First-principles data

crystal; theory; remark; theoretical band gap [eV]; experiment
rhombohedral Sb₂Se₃; B3LYP; doubtful: the step to a band edge, which was taken from another method's bands, may not hold here; 0.00; Sb2Se3 (phase not stated): band gap = 1.2 eV (direct, approximate value)